{"compound": "rhombohedral TiTeHBr", "space_group": "R3m", "system": "on the lattice of ZrTeHBr", "method": "PBEsol+DMFT", "max. long-lived d moment (PM state) [Bohr magnetons]": 0.000, "highest instantaneous on-site magnetic moment of the d electrons [Bohr magnetons]": 1.540}
{"compound": "rhombohedral Sr2IrNi", "space_group": "R3m", "method": "PBEsol+DMFT", "max. long-lived d moment (PM state) [Bohr magnetons]": 0.212, "highest instantaneous on-site magnetic moment of the d electrons [Bohr magnetons]": 1.006, "mass enhancement m*/m": 1.312}
{"compound": "TiCr2CN2", "space_group": "P3m1", "method": "PBEsol+DMFT", "max. long-lived d moment (PM state) [Bohr magnetons]": 0.359, "highest instantaneous on-site magnetic moment of the d electrons [Bohr magnetons]": 1.896, "mass enhancement m*/m": 1.300}
{"compound": "VAg3", "space_group": "Pm-3m", "system": "on the lattice of VPd3", "method": "PBEsol+DMFT", "max. long-lived d moment (PM state) [Bohr magnetons]": 3.432, "highest instantaneous on-site magnetic moment of the d electrons [Bohr magnetons]": 3.588}
{"compound": "tetragonal V2AgPd5", "space_group": "I4/mmm", "method": "PBEsol+DMFT", "remark": "not the ground state", "max. long-lived d moment (PM state) [Bohr magnetons]": 2.248, "highest instantaneous on-site magnetic moment of the d electrons [Bohr magnetons]": 2.717}
{"compound": "orthorhombic TiWPtAl3", "space_group": "Amm2", "system": "-1% uniaxial strain along [010]", "method": "PBEsol+DMFT", "max. long-lived d moment (PM state) [Bohr magnetons]": 0.098, "highest instantaneous on-site magnetic moment of the d electrons [Bohr magnetons]": 1.601, "mass enhancement m*/m": 1.076}
{"compound": "tetragonal BaVNiP2", "space_group": "I-4m2", "system": "-0.8% biaxial strain in the (110) plane", "method": "PBEsol+DMFT", "max. long-lived d moment (PM state) [Bohr magnetons]": 0.743, "highest instantaneous on-site magnetic moment of the d electrons [Bohr magnetons]": 1.987, "mass enhancement m*/m": 1.677}
{"compound": "tetragonal RuAl2", "space_group": "I4/mmm", "system": "-2.25% uniaxial strain along [110]", "method": "PBEsol+DMFT", "max. long-lived d moment (PM state) [Bohr magnetons]": 0.000, "highest instantaneous on-site magnetic moment of the d electrons [Bohr magnetons]": 1.376, "mass enhancement m*/m": 1.090}
{"compound": "rhombohedral CoO", "space_group": "R3m", "method": "PBEsol+DMFT", "max. long-lived d moment (PM state) [Bohr magnetons]": 2.806, "highest instantaneous on-site magnetic moment of the d electrons [Bohr magnetons]": 2.841}
{"compound": "cubic VNi3Se4", "space_group": "P-43m", "method": "PBEsol+DMFT", "max. long-lived d moment (PM state) [Bohr magnetons]": 0.237, "highest instantaneous on-site magnetic moment of the d electrons [Bohr magnetons]": 1.835, "mass enhancement m*/m": 1.568}
{"compound": "triclinic VS2IBr", "space_group": "P-1", "method": "PBEsol+DMFT", "max. long-lived d moment (PM state) [Bohr magnetons]": 0.093, "highest instantaneous on-site magnetic moment of the d electrons [Bohr magnetons]": 1.732}
{"compound": "Y2CrN", "space_group": "R-3m", "system": "-1.5% biaxial strain in the (0001) plane", "method": "PBEsol+DMFT", "max. long-lived d moment (PM state) [Bohr magnetons]": 4.711, "highest instantaneous on-site magnetic moment of the d electrons [Bohr magnetons]": 4.748}
{"compound": "tetragonal TiGeO4", "space_group": "I41/a", "method": "PBEsol+DMFT", "max. long-lived d moment (PM state) [Bohr magnetons]": 0.000, "highest instantaneous on-site magnetic moment of the d electrons [Bohr magnetons]": 1.156}
{"compound": "HfTaNbC3", "space_group": "Imm2", "method": "PBEsol+DMFT", "max. long-lived d moment (PM state) [Bohr magnetons]": 0.000, "highest instantaneous on-site magnetic moment of the d electrons [Bohr magnetons]": 1.653, "mass enhancement m*/m": 1.026}
{"compound": "L12 Ni3Ge", "method": "PBEsol+DMFT", "max. long-lived d moment (PM state) [Bohr magnetons]": 0.082, "highest instantaneous on-site magnetic moment of the d electrons [Bohr magnetons]": 1.005, "mass enhancement m*/m": 1.562}
{"compound": "tetragonal Mn3Co4Ge", "space_group": "I4/mmm", "system": "+1.6% biaxial strain in the (100) plane", "method": "PBEsol+DMFT", "max. long-lived d moment (PM state) [Bohr magnetons]": 3.408, "highest instantaneous on-site magnetic moment of the d electrons [Bohr magnetons]": 3.590}